Q: What does r2SCAN+rVV10 give for the (11-20) surface of YAuZn4 (P6/mmm) (8.8 Å film)?
A: The work function is 4.1 eV.

Q: What does PET-OMAD-S (machine-learned potential) give for a neutral Na-on-Au antisite in Au2Na (Fd-3m) (24-atom cell, Na-rich)?
A: The formation energy is 0.1 eV.

Q: What does DFT-PBEsol give for the (11-20) surface of InAlSb2 (P3m1) (8.9 Å film)?
A: The electron affinity is 3.9 eV.

Q: What does DFT-PBE give for MnMgGe(0 0 1) (P4/nmm, #129) (12.9 Å slab) (remark: doubtful)?
A: The spin polarisation near the Fermi level is -34.91 %.

Q: What does DFT-PBEsol give for a Li dopant on a Ni site in nickelous oxide (NiO) (R-3m, #166) (sublattice concentration 1/14)?
A: The lattice constant a is 2.909 Å, the lattice constant c is 7.092 Å, the mean distance from the doped site to its 6 nearest neighbours is 2.132 Å and the change in volume per atom is -0.924 %.

Task: estimate the DFT-PBEsol result for the (110) surface of MnTe (Fm-3m) (5.9 Å film) (remark: not the ground state).
Answer: magnetic moment 2.2 μB per atom

Q: What does DFT-PBE give for B31 rhodium monogermanide(0 0 1) (9.7 Å slab)?
A: The work function is 4.4 eV.

Task: estimate the DFT-r2SCAN result for Al3GaIn2P3As3(0 1 0) (Cm, #8) (18.2 Å slab).
Answer: ionization energy 5.5 eV

Task: estimate the DFT-PBEsol result for hexagonal GaInO3(10-10) (11.5 Å slab).
Answer: surface energy 1.0 J/m²

Q: What does DFT-r2SCAN give for TiSrBaO4 (I4mm, #107) (remark: doubtful)?
A: The hole mass (harmonic mean over directions) is 1.408 m_e.

Task: estimate the PBE+D3(BJ) result for HfTeS2 (P2_1/m, #11).
Answer: formation energy -1.2 eV per atom

Q: What does HSE06@PBE give for the (001) surface of anatase-type ZrO2 (I41/amd) (16.2 Å film)?
A: The ionization energy is 7.2 eV.

Task: estimate the DFT-PBE result for L10 iron platinum(1 0 1) (P4/mmm, #123) (4.4 Å slab) (remark: doubtful: it includes the strain energy of another functional's geometry).
Answer: surface energy 1.9 J/m²

As measured, bulk CdSe (P63mc) has a band gap of 1.7 eV (300 K).
Q: What does HSE06@PBE give for hexagonal cadmium(II) selenide(10-10) (3.7 Å slab)?
A: The calculated smallest direct gap is 2.541 eV.

Q: What does PET-MAD-S 1.6 (machine-learned potential) give for zinc-blende cadmium monosulfide(1 1 0) (18.7 Å slab)?
A: The surface energy is 0.5 J/m².

Task: estimate the r2SCAN+D3(BJ) result for a Na dopant on a K site in KO3Br (R3m, #160) (sublattice concentration 1/7) (remark: doubtful: it includes the strain energy of another functional's geometry).
Answer: substitution energy 0.7 eV